DFT (PBEsol) run on tetragonal TbTe2 (space group P4/nmm), +0.75% biaxial strain in the (001) plane finished: V/N = 28.5 Å³ per atom